B2 CoGa (space group Pm-3m) by RPBE (remark: without LO-TO splitting) => ω_max(Γ) 220 1/cm